DFT results

| crystal | system | method | remark | N_s↑ − N_s↓ in the atom's PAW sphere [electrons] | p-orbital spin population in the atom's PAW sphere [electrons] | local d spin magnetization in the PAW sphere [electrons] |
|---|---|---|---|---|---|---|
| a-InGaZnO4 at a low density of 5.24 g/cm³ | In atom (neighbours O at 2.10, 2.11, 2.16 and 2.17 Å; nearest metal In at 3.15 Å; 1.96 Å from the defect) with the most spin in its sphere at an O vacancy (charge +1; the missing O was bonded to 2 In and 1 Ga; nearest metals In at 1.9 Å, In at 2.0 Å, Ga at 2.1 Å, Ga at 2.9 Å and In at 3.5 Å) | HSE06 on r²SCAN geometries | a learned potential made the glass; this form is never the stable one in HSE06 | 0.092 | 0.050 | 0.015 |